compound & space group & case & method & formation energy [eV per atom] \\
\hline
SrCaO2 & R-3m & - & DFT-r2SCAN & -3.08 \\
parascandolaite (F$_{3}$KMg) & - & - & DFT-HSE06 & -3.42 \\
LuTe & P6$_{3}$/mmc & - & r2SCAN+rVV10 & -1.31 \\
CaPb2O3 & I4/mmm & - & DFT-r2SCAN & -1.77 \\
HPt$_{4}$RhRu$_{2}$ & I4/mmm & - & DFT-r2SCAN & 0.05 \\
BeH$_{4}$Li$_{2}$ & Pna2$_{1}$ & without spin polarization & DFT-r2SCAN & -0.33 \\
As$_{4}$Ga$_{5}$Si$_{11}$ & R3m & - & DFT-r2SCAN & -0.14 \\
LiNSeZr & Pmmn & - & r2SCAN+rVV10 & -1.70 \\